cubic InAlO₃ (Pm3̄m)
functional: DFT-LDA
density of states within about 0.2 eV of the Fermi level: 0.296 states/eV per atom

trigonal InTaCSn (P3m1), at 0.5 GPa
functional: DFT-LDA
density of states within about 0.2 eV of the Fermi level: 0.458 states/eV per atom
mean Fermi velocity: 3.684 10⁵ m/s

hexagonal ErMn₆Sn₆ (P6/mmm)
functional: DFT (PBE)
volume: 17.7 Å³ per atom

monoclinic SnGe₂Se₃ (Cm)
functional: DFT (PBEsol)
energy of formation: -0.34 eV per atom

cubic NiFe (Pm3̄m)
functional: DFT (PBE)
net moment: 1.77 μB per atom
measured: Fe0.5Ni0.5 (alloy, Fm-3m): saturation moment per atom = 1.56 μB (single crystal, 300 K, disordered, volume magnetization)

rhombohedral MgInAlO₄ (R3m), +1.6% biaxial strain in the (0001) plane
functional: DFT (PBEsol)
strain normal to the (0001) plane: -1.350 %

monoclinic KH₂PO₃S (Cm)
functional: DFT (PBEsol)
lowest optical phonon at the zone centre (negative if imaginary): 82.94 cm⁻¹
mean electronic relative permittivity: 2.797
long-wavelength refractive index (mean over directions): 1.672

monoclinic AgAu₃Cu₂Sn₂ (Pm), +3% biaxial strain in the (001) plane
functional: DFT (PBE)
lattice constant a: 5.673 Å
lattice constant b: 4.381 Å
lattice constant c: 6.276 Å
density: 11.68 g/cm³
mean distance to the nearest neighbour: 2.731 Å
shortest distance from Ag to its first shell of neighbours: 2.775 Å

C11b Cr₂Al (I4/mmm), -1% uniaxial strain along [110]
functional: DFT (PBE)
volume: 12.5 Å³ per atom

monoclinic In₃Ga₃Se₅Te (Cm)
functional: PBEsol+D3(BJ)
calculated smallest direct gap: 0.395 eV

trigonal ordered GaTe₀.₅Se₀.₅ (P3̄m1), +0.75% uniaxial strain along [1-100]
functional: PBE+D3(BJ)
remark: without LO-TO splitting
top optical phonon: 293 cm⁻¹

Hf5C2Ge2Sn (R3m)
functional: DFT (r2SCAN)
volume: 20.4 Å³ per atom